Simulation summary

harmonic transition-state theory on rev-vdW-DF2 predicts that the transfer of one hydrogen atom from (CH3)2NNH2* to the surface, leaving CH3N(CH2)NH2*, on Ru(0001) initially covered with 1.9 EtCp groups/nm² (lateral cell area: 1.59 nm²) (remark: this method missed its lab check on clean surfaces' barriers; any barrier to entering the layer is left out; may be too fast, as any rise to the separated fragments isn't counted) has a log10 of the reaction probability per collision from the gas (300 °C, if the layer doesn't block it) of -1.3.

harmonic transition-state theory on optB88-vdW//rev-vdW-DF2 gives the reaction N2H4* → 2 NH2* on Mo(110) precovered with 1.7 PhEt per nm² (1.75 nm² cell, PhEt: ethylbenzene) (remark: the same calculation in rev-vdW-DF2 missed its lab check on clean surfaces' barriers; the search may have missed a lower arrangement of the layer; any barrier to entering the layer is left out) a log10 of the reaction probability per collision from the gas (300 °C, if the layer doesn't block it) of 0.0.

harmonic transition-state theory on optB88-vdW//rev-vdW-DF2 gives the reaction HCl* → Cl* + H* on Rh(111) precovered with 6.0 I per nm² (1.01 nm² cell) (remark: the same calculation in rev-vdW-DF2 missed its lab check on clean surfaces' barriers; any barrier to entering the layer is left out) a log10 of the reaction probability per collision from the gas (300 °C, if the layer doesn't block it) of -0.2.